Calculated properties

According to hybrid DFT (HSE06), a Si vacancy near the interface of SiO2 on Si0.75Ge0.25(001) strained to Si (0.9 Å into the Si0.75Ge0.25 from interface 1, at a site bonded to 2 O + 2 Si, Fermi level at the VBM of Si0.75Ge0.25, against Si) (remark: one site in one model; the defect moves or rebonds away from this site; includes a wider rearrangement of the stack; not converged with the cell's size; not checked against measurements) has a defect formation energy in charge state 0 of 1.60 eV.
At the DFT (PBEsol) level, Cl migration along the coincidence-lattice interface of Cu(111) with Si-terminated 3C-SiC(111) (matched at 13:9 surface cells, rotated by 13.9°, SiC strained by -1.4% and -1.4%) (remark: the same calculation in r2SCAN missed its lab check; an idealized interface) shows an activation energy for migration of the Cl–vacancy pair on Cu sites along [-101] of 2.30 eV, an activation energy for migration of the Cl–vacancy pair on Cu sites along [1-21] of 2.30 eV, a Cl interstitial(cy) migration barrier along [-101] of 1.16 eV and a Cl interstitial(cy) migration barrier along [1-21] of 1.16 eV.
At the r2SCAN+rVV10 level, a gain peak (mostly the antisymmetric C-H stretch of CH3 bonded to C) in the infrared difference spectrum (after less before, reacting groups only, field normal to the surface, 20 cm-1 line width) of the step O-H* + ZnEt2 → O-ZnEt* + C2H6 on amorphous InGaZnO4 with 6.9 OH per nm² (1.2 nm² cell) (remark: not checked against measurements; one small patch, and a learned potential made the glass; noisy force constants; the product may have lower forms) shows a ΔI_IR gained per cell (equal-height single line) of 35 km/mol.
According to PBEsol on HSE06 geometries, Si on Hf's site next to Ta on Hf's site in monoclinic HfO2 (space group P21/c) (charge 0, spin 1/2, about C1 symmetry, nucleus: O with 1 Si at 1.70 Å and 2 Hf at 2.13 Å, 1.7 Å from the atom with the most spin) has a ¹⁷O isotropic hyperfine coupling constant of -25.7 MHz, an anisotropic part b of the ¹⁷O hyperfine interaction (A∥ = a_iso + 2b) of -6.91 MHz, a C_Q(¹⁷O) of 2.28 MHz and a site spin magnetisation (Voronoi-cell integration) of 0.043 electrons.
According to LAK on r2SCAN geometries, an In atom (bonded to 6 O; 2.94 Å from the defect) at interstitial H (charge -1; as a hydroxyl; nearest metals In at 2.7 Å, In at 2.9 Å, Ga at 3.1 Å, Ga at 3.2 Å and In at 3.2 Å) in In-Ga-Zn oxide (amorphous, 1:2:1 metal atomic ratio) (remark: such values missed their lab check, which had only other elements; a learned potential made the glass; metals trap two of the electrons, and in HSE06 such forms are almost never as stable as charge +1; includes a lasting rearrangement of the glass) has a ¹¹⁵In NQCC (C_Q) of -164 MHz.
According to RPBE on r2SCAN geometries, an V atom occupying an W site in amorphous Ru46W28N26 (mean over sites) (remark: not checked against measurements; a learned potential made the glass; only 2 sites gave a value) has an E_f of the substitutional defect relative to bulk V and bulk W of -0.95 eV.
According to HSE06 on r2SCAN geometries, a hydroxyl's H at an O vacancy holding two H (charge +2) in amorphous Ga2O3 (remark: such values missed their lab check, which had only other elements; a learned potential made the glass) has an average absolute value of C_Q(²H) across 8 sites of 0.205 MHz, a ²H nuclear quadrupole coupling constant C_Q (absolute value, minimum over 8 sites) of 0.126 MHz, a ²H C_Q magnitude (max. of 8 sites) of 0.263 MHz and a SD (1σ) of abs(C_Q) for ²H over 8 sites of 0.050 MHz.
At the r2SCAN with semicore states level, an In atom (bonded to 5 O at 2.08 to 2.20 Å) in In-Ga-Zn oxide (amorphous, 3:2:1 metal atomic ratio) (defect-free, quenched sample 4) (remark: such values missed their lab check, which had only other elements; a learned potential made the glass) shows a ¹¹⁵In NQCC (C_Q) of 174 MHz.
At the RPBE//rev-vdW-DF2 level, the reaction N(CH3)2* → CH3NCH2* + H* on Si-terminated TaSi2(10-12) precovered with 11.8 Si per nm² (1.53 nm² cell) shows an activation energy (E_a) relative to the adsorbed reactant state of 1.61 eV, an E_a,rev (from separately adsorbed products) of 1.71 eV and a transition-state energy relative to that on the clean surface, both referenced to the gas phase of -0.17 eV.
At the LAK on r2SCAN geometries level, an O atom (bonded to 4 Zn; 3.29 Å from the defect) at an O vacancy (charge 0; the missing O was bonded to 1 In and 3 Zn; nearest metals Zn at 1.7 Å, Zn at 1.8 Å, In at 2.2 Å, Zn at 2.7 Å and In at 3.0 Å) in amorphous In-Zn-O with In:Zn = 1:2 (remark: such values missed their lab check; a learned potential made the glass; it may ionize in a larger cell; includes a lasting rearrangement of the glass) shows a ¹⁷O quadrupolar coupling constant C_Q of 1.75 MHz.
At the LAK with a full core hole on r2SCAN geometries level, an O atom (neighbours Ga at 1.84 Å (which has 5 O), In at 2.10 Å (5 O), In at 2.52 Å (7 O), In at 2.57 Å (6 O)) in amorphous In-Ga-O with In:Ga = 2:1 (defect-free, quenched sample 4, 1 eV broadening, energy scale calibrated to ZnO's measured peak) (remark: such values missed their lab check; a learned potential made the glass) shows an O K-edge absorption threshold (taken at a cross-section of 0.25 Mb) of 531.39 eV, a center of mass of the O K-edge XAS spectrum between 528 and 548 eV of 538.46 eV, a position of the 1st of 4 absorption peaks at the O K edge of 532.9 eV, an E_peak (O K-edge XAS, 2nd of 4 peaks) of 537.5 eV, an oxygen K-edge NEXAFS peak position (3rd peak out of 4) of 541.7 eV and an O K-edge NEXAFS peak position (4th of 4) of 545.2 eV.
At the PBEsol ΔSCF on r2SCAN+rVV10 geometries level, a C atom (bonded to 3 H and N; one of 6 alike) of intact adsorbed HfCp(NMe2)3 on bare β-Si3N4(0001) (coverage 0.67 per nm²) (remark: not checked against measurements; the surface is metastable, as it has a lower form; partly dissociated, with a bond stretched by over 18%; at best metastable, as a reacted form is lower) shows a ΔBE(C 1s) vs. C bonded to 3 H and 1 N in HfCp(NMe2)3(g) of 0.42 eV.
At the HISS + transition-state theory with r2SCAN prefactors level, H at an interstitial site in amorphous Ga-Zn oxide (Ga:Zn = 1:2 at. ratio) (156-atom sample no. 5) (remark: a learned potential made the glass; the activation energy is too high, to judge by measurements) shows an activation energy for defect diffusion (charge +1, 100–400 °C) of 1.26 eV and a log10 of the diffusion prefactor in cm²/s (charge +1, 100 to 400 °C) of -2.5.
At the DD-PBE0 on HSE06 geometries level, Sb on Si's site next to Te on Si's site in diamond cubic Si (space group Fd-3m) (charge 0, spin 1/2, about C3v symmetry, nucleus: Si with 4 Si at 2.36 Å, 4.46 Å from the atom with the most spin, mean of 3 alike) (remark: the cell is far too small for this state) shows a site spin magnetisation (Voronoi-cell integration) of 0.003 electrons.
At the DFT (PBEsol) level, Ca and Zr co-doped wurtzite GaN (8.33% and 8.33% of cation sites, respectively) ((0001) film at -2% biaxial strain, one quasi-random Ga40Ca4Zr4N48 cell, uniform polarization reversal through the layered hexagonal structure) (remark: not checked against measurements) shows a ferroelectric switching barrier of 502.0 meV per formula unit, a relative energy of the reversed state (initial state = 0, dopants not redistributed) of 13.3 meV per formula unit and a spontaneous polarization P_s (half the switched charge along c) of 131.9 μC/cm2.
According to HSE06 on r2SCAN geometries, an In atom (bonded to 5 O; 3.13 Å from the defect) at an O vacancy (charge 0; the missing O was bonded to 2 In and 2 Zn; nearest metals Zn at 1.4 Å, In at 1.8 Å, Zn at 2.3 Å, In at 3.1 Å and Zn at 3.2 Å) in amorphous In-Ga-Zn oxide (In:Ga:Zn = 1:3:2) (remark: such values missed their lab check, which had only other elements; a learned potential made the glass; the sign means little, as η is near 1) has a ¹¹⁵In NQCC (C_Q) of 245 MHz.
According to r2SCAN+rVV10, a top Hf atom (originally bonded to 6 F; already out on the surface, 6.3 Å from its lattice site) carrying 1 HCOO (the surface has 1 F fewer) on F-terminated m-HfO2(-111) (18.3 F nm⁻²) (in a rebuilt form of the surface, 1.31 nm² cell) (remark: includes a rearrangement of the surface; the surface has many rebuilt forms, and lower ones may exist; the surface is metastable, as it has a lower form) has a Bader charge of the Hf atom of 2.85 e, a summed ligand Bader charge of -0.65 e, an outward shift of the Hf atom of -1.48 Å, a d_min(Hf–surface) of 2.05 Å and a number of remaining Hf–surface bonds of 4.
According to DFT (r2SCAN), Al3Sc (space group Pm-3m) (L12 structure, in compression along [100], other stresses relaxed) has an ε_trans (⊥ load, ⊥ [010]) at ε_axial = −0.8% of 0.1 %, an ε_trans (⊥ load, ⊥ [010]) at ε_axial = −2% of 0.4 %, an ε_trans (⊥ load, ⊥ [010]) at ε_axial = −4% of 0.8 %, an ε_trans (⊥ load, ⊥ [010]) at ε_axial = −6% of 1.3 %, an ε_trans (⊥ load, ⊥ [010]) at ε_axial = −8% of 2.0 % and an ε_trans (⊥ load, ⊥ [010]) at ε_axial = −10% of 2.8 %.
At the ωB97X-D3(BJ) level, the gas-phase insertion Si(CH3)3(N(CH3)2) + GeH2 → CH3GeH2Si(CH3)2N(CH3)CH3 shows a molar reaction entropy Δ_rS at T = 298 K and p = 1 bar of -150.7 J/(mol K) and a zero-point energy correction to the reaction enthalpy of 14.1 kJ mol⁻¹.
According to binary-encounter-Bethe (BEB) theory on G0W0 levels//ωB97X-D3(BJ), gaseous ScH(iPr)2 (name: hydridodiisopropylscandium) (remark: not checked against measurements) has a Maxwellian-averaged ionization rate coefficient at an electron temperature of 2 eV of 1.4e-15 m³/s, a Maxwellian-averaged ionization rate coefficient at an electron temperature of 3 eV of 8.1e-15 m³/s, a Maxwellian-averaged ionization rate coefficient at an electron temperature of 5 eV of 4.1e-14 m³/s and a Maxwellian-averaged ionization rate coefficient at an electron temperature of 10 eV of 1.9e-13 m³/s.
At the DFT (r2SCAN) level, Ta substituting for Si at the (112)[1-10] symmetric tilt grain boundary in C11b WSi2 (substituting for Si on the boundary plane, one solute atom per 0.82 nm²) (remark: not checked against measurements; the solute relaxes over 1 Å off that site) shows a segregation energy relative to a substitutional site in bulk WSi2 (negative = favorable segregation) of -2.39 eV.
At the HSE06 ΔSCF on r2SCAN geometries level, an In atom (with a share of the trapped electrons; neighbours O at 2.06, 2.21 and 2.33 Å; nearest metal Ga at 2.70 Å; 2.45 Å from the defect) at interstitial H (charge -1; as a hydroxyl; nearest metals Zn at 2.3 Å, Zn at 2.4 Å, In at 2.4 Å, Zn at 2.5 Å and Ga at 3.3 Å) in In-Ga-Zn oxide (amorphous, 2:1:2 metal atomic ratio) (remark: not checked against measurements; a learned potential made the glass; it may ionize in a larger cell; metals trap two of the electrons, and in HSE06 such forms are almost never as stable as charge +1; without the cell's charged background, about 0.2 eV higher per unit of positive charge) shows a core-electron binding energy shift ΔCEBE of In 3d from the In mean in the defect-free film of -0.66 eV.
According to DFT (r2SCAN), a Ga atom (bonded to 5 O; 3.92 Å from the defect) at an O vacancy (charge +2; the missing O was bonded to 1 In and 2 Ga; nearest metals Ga at 2.0 Å, Ga at 2.3 Å, In at 2.5 Å, Ga at 2.9 Å and Ga at 3.1 Å) in amorphous In-Ga-O with In:Ga = 1:2 (remark: not checked against measurements; a learned potential made the glass; without the cell's charged background, about 0.2 eV higher per unit of positive charge; with the core hole its sign may differ) has an initial-state Ga 1s core-level shift (CLS) from the mean Ga binding energy in the defect-free film of 0.00 eV and a Ga 1s BE shift (initial state only, same atom, defective minus pristine) of 0.13 eV.
According to binary-encounter-Bethe (BEB) theory on G0W0 levels//ωB97X-D3(BJ), gaseous AsMe2(NEt2) (name: (diethylamino)dimethylarsine) (remark: not checked against measurements) has an electron-impact total ionization cross section (TICS) at 70 eV of 25.4 Å², an electron-impact total ionization cross section (TICS) at 100 eV of 24.4 Å², an electron-impact total ionization cross section (TICS) at 200 eV of 18.9 Å², an electron-impact total ionization cross section (TICS) at 500 eV of 10.9 Å² and an electron-impact total ionization cross section (TICS) at 1000 eV of 6.55 Å².